Simulation summary

At the r2SCAN meta-GGA level, a chemically disordered alloy of Ag3As0.25P0.75O4 (space group #218) (remark: The cell didn't keep the structure that is given, since the atoms of one kind of site moved 0.28 Å together, so its values are those of a distorted form) shows a volume of 13.9 Å³ per atom.

According to HSE06 hybrid DFT, silver at an interstitial site (Ag_i) in anatase TiO2 (remark: further charges may be stable) has a zero phonon line (hole capture at charge +1) of 1.96 eV, a relaxation energy (hole capture at charge +1) of 0.98 eV, a mean phonon energy (hole capture at charge +1) of 64 meV, a lower bound on the Huang Rhys factor (hole capture at charge +1) of 15.3, a classical barrier to nonradiative capture (hole capture at charge +1) of 0.25 eV and an emission peak if radiative (hole capture at charge +1) of 0.99 eV.

According to r2SCAN+rVV10, Pt2Te3S (space group C2/m) has a layer ionisation energy of 4.88 eV, a layer electron affinity of 4.38 eV, a layer thickness between outermost nuclei of 3.52 Å, a layer strain when freed of -0.4 %, a layer spacing in the crystal of 6.10 Å and a shortest contact between layers of 3.71 Å.

At the r2SCAN meta-GGA level, Al1 Cr2 Se4(1 1 1) surface (space group #227) (terminated by Cr over Al) shows a work function of 3.80 eV.

According to r2SCAN with HSE06 band edges, the sulfur vacancy (VS) in ordered ZnSe0.2S0.8 (space group #119) (defect at 4f (0, 0.5, 0.65), synthesis conditions under which it forms most readily) has a formation energy with Fermi level in mid gap of 2.10 eV.

According to r2SCAN with HSE06 band edges, a nitrogen atom occupying an oxygen lattice site (NO) in B3 F1 Mg5 O9 (space group #62) (crystallographic site 8d, x/a = 0.05, y/b = 0.55, z/c = 0.74) has an emission width at 300 K (electron capture at charge 0) of 0.93 eV.

According to r2SCAN with HSE06 band edges, a magnesium atom occupying an erbium lattice site (MgEr) in Bi2 Cl1 Er1 O4 (space group #123) has a unpaired electrons outside 4f shells (charge +1) of 0.00, a unpaired electrons outside 4f shells (charge 0) of 1 and a unpaired electrons outside 4f shells (charge -1) of 0.00.

At the r2SCAN+rVV10 with HSE06 band edges level, Se vacancy in Mg4TeSe3 (space group R3m) (site 3a at 0 0 0.55) (remark: further charges may be stable) shows a transition level above valence band (+2/0) of 1.07 eV and a transition level below conduction band (+2/0) of 1.39 eV.

According to r2SCAN with HSE06 band edges, hydrogen at an interstitial site (H_i) in ordered Ba1.5Ca0.5Si (space group #72) (growth conditions most conducive to defect formation) has a formation energy with Fermi level in mid gap of 0.59 eV.

According to r2SCAN meta-GGA, ordered CaIn0.5Ga0.5N(1 0 0) surface (space group #99) (terminated by half a plane of CaInN over CaGaN) has a tensile surface stress averaged over directions of 0.4 N/m.

At the r2SCAN+rVV10 with HSE06 band edges level, an indium-on-phosphorus antisite defect (InP) in zinc-blende InP (space group #216) shows a transition level above valence band (+2/+1) of 0.27 eV, a transition level below conduction band (+2/+1) of 1.14 eV, a transition level above valence band (+1/0) of 0.64 eV, a transition level below conduction band (+1/0) of 0.78 eV, a transition level above valence band (0/-1) of 0.99 eV and a transition level below conduction band (0/-1) of 0.43 eV.

According to r2SCAN+rVV10, C3H4KN7O(1 0 0) surface (space group #4) (terminated by 2 H over CN (out of CH2N), half a plane of N4O2, C, 2 H (out of CH2N) and C, from the bulk band edges) has an electron affinity of 1.82 eV.